Simulation summary

formula; space group; case; method; calculated band gap [eV]; measured
BaPbSn2O6 (barium lead tin oxide); P4/mmm; at 5 GPa; GLLB-SC; 3.82; -
TiMoS4; P-6m2; +1.5% uniaxial strain along [1-100]; PBE; 0.00; -
GeSiO4; Pmma; -; HSE06; 5.81; -
lutetium tantalate; P2/c; -; rVV10; 4.35; -
pyrite-type HAlO2; -; starting from the Pa-3 structure; PBE; 5.17; -
wurtzite zinc oxide; P63mc; -0.8% [1-100] uniaxial strain; PBE+U; 1.43; unstrained ZnO (P63mc): band gap 3.2 eV (bulk)
cubic perovskite strontium stannate; -; -; HSE06; 3.13; SrSnO3 (perovskite, Pnma): optical gap 4.06 eV
t-zirconia; -; +1% [001] uniaxial strain; PBEsol; 4.03; unstrained ZrO2 (tetragonal, P42/nmc): band gap 5.8 eV